First-principles data

Task: estimate the DFT (r2SCAN) result for monoclinic K<sub>2</sub>NpO<sub>6</sub> [C2/m].
Answer: calculated least direct gap 0.95 eV and calculated band gap with spin-orbit coupling 0.78 eV

Task: estimate the r2SCAN shifted to the HSE06 gap result for Ag2AlBSe4 [I-4].
Answer: refractive index at long wavelengths 2.58, electronic permittivity 6.68, refractive index at 589 nm 2.78, birefringence at long wavelengths 0.073, birefringence at 589 nm 0.069 and onset of direct absorption at 1 per μm 2.62 eV

Task: estimate the DFT (r2SCAN) result for rhombohedral lanthanum palladium platinum boride (La<sub>2</sub>PdPt<sub>6</sub>B) [R-3m].
Answer: volume 18.8 Å³/atom

Task: estimate the DFT (r2SCAN) result for tetragonal Sr-Pd-Cu-Ga compound Sr<sub>2</sub>PdCu<sub>3</sub>Ga<sub>4</sub> [P-4m2].
Answer: bulk modulus 71 GPa

Task: estimate the DFT (r2SCAN) result for TbPd2Sn [Fm-3m].
Answer: bulk modulus 119 GPa

Q: What does r2SCAN+rVV10 give for rhombohedral Pt<sub>2</sub>Te<sub>4</sub>Cl [R-3m]?
A: The unscreened plasma energy of free electrons is 3.18 eV, the least unscreened plasma energy over polarisations is 2.34 eV, the lowest plasmon is 19.37 eV, the sunlight absorbed by an opaque piece is 45 %, the daylight through a 10 nm film is 17 % and the width of hyperbolic range is 0.00 eV.

Task: estimate the r2SCAN+U result for MgFeO(PO4) [Cc].
Answer: field gradient Vzz (P) -0.77 ×10²¹ V/m² and field gradient's asymmetry (P) 0.71

Q: What does DFT (r2SCAN) give for monoclinic Ni-Au-Zn compound NiAu<sub>8</sub>Zn<sub>2</sub> [C2/m]?
A: The states at the Fermi level is 0.37 per eV per atom.

Task: estimate the r2SCAN+U+rVV10 result for CsMnCl3 [R-3m].
Answer: net magnetic moment 0.00 μB/atom

Q: What does r2SCAN+rVV10 give for Ba3P4 [Fdd2]?
A: The mean Bader charge (Ba) is 1.32 e and the mean Bader charge (P) is -0.99 e.

Task: estimate the r2SCAN+rVV10 result for triclinic ZnHPO<sub>4</sub>·H<sub>2</sub>O [P-1].
Answer: hole mass (at 17° from a) 4.1 m_e and hole mass (at 17° from [1−10]) 11 m_e

Q: What does DFT (r2SCAN) give for HfOsAs [P-62m]?
A: The mean Bader charge (Hf) is 1.68 e, the mean Bader charge (Os) is -0.82 e and the mean Bader charge (As) is -0.85 e.

Task: estimate the DFT (r2SCAN) result for tetragonal zirconium(IV) oxide.
Answer: quadrupole coupling size (O) 0.533 MHz and highest NQR line (O) 0.160 MHz

Task: estimate the DFT (r2SCAN) result for orthorhombic W-Mo compound W<sub>5</sub>Mo [Cmmm].
Answer: states at the Fermi level per eV per atom of its element (W 5d) 0.35 and states at the Fermi level per eV per atom of its element (Mo 4d) 0.47

Q: What does DFT (r2SCAN) give for HfZrCoIr [F-43m]?
A: The bulk modulus is 177 GPa.

Task: estimate the DFT (r2SCAN) result for orthorhombic barium strontium iridium oxide (BaSr<sub>2</sub>IrO<sub>5</sub>) [Immm].
Answer: sizes of spin moments (with spin-orbit coupling, Ir) 0.24 μB

Q: What does DFT (r2SCAN) give for tetragonal Ir-Cu-Ga compound Ir<sub>2</sub>CuGa<sub>2</sub> [P4/mbm]?
A: The mean Bader charge (Ir) is -0.90 e, the mean Bader charge (Cu) is 0.28 e and the mean Bader charge (Ga) is 0.76 e.

Task: estimate the DFT (r2SCAN) result for Zr3Rh2 [P4/mmm].
Answer: width of hyperbolic range 0.00 eV and mean interband ε2 from 800 to 2500 nm 49

Q: What does DFT (r2SCAN) give for La2ZrCo9 [R-3m]?
A: The electrons per atom (filled shells, Co 3d) is 7.8 and the band centre from the Fermi level (filled shells, Co 3d) is -2.45 eV.

Task: estimate the DFT (r2SCAN) result for PdNb2O6 [C2/c].
Answer: gap slope with pressure 10.1 meV/GPa, calculated gap slope with log volume -1.21 eV, calculated least direct gap slope with log volume -2.84 eV and hydrostatic bulk modulus 120 GPa

Q: What does DFT (r2SCAN) give for tetragonal scandium nickel antimonide (ScNi<sub>5</sub>Sb) [P4/mmm]?
A: The width of hyperbolic range is 0.00 eV and the mean interband ε2 from 800 to 2500 nm is 50.

Q: What does DFT (r2SCAN) give for orthorhombic Ir-Pt-Zn compound Ir<sub>2</sub>PtZn<sub>8</sub> [Cmmm]?
A: The colour CIELAB (L*) is 81, the colour CIELAB (a*) is -1, the colour CIELAB (b*) is 7 and the colour CIELAB (C*) is 7.

Task: estimate the r2SCAN+U result for Cr2Am(P2O7)2 [P-1].
Answer: net magnetic moment 0.00 μB/atom

Q: What does r2SCAN shifted to the HSE06 gap + spin-orbit coupling give for monoclinic rubidium thallium iodide (Rb<sub>3</sub>Tl<sub>2</sub>I<sub>5</sub>) [C2/m]?
A: The onset of direct absorption at 1 per μm is 3.36 eV, the calculated onset above band gap is 0.02 eV, the onset of direct absorption at 10 per μm is 3.74 eV, the direct absorption at 589 nm is 0.00 per μm and the efficiency of an ideal solar cell 0.5 μm thick by direct absorption is 1.9 %.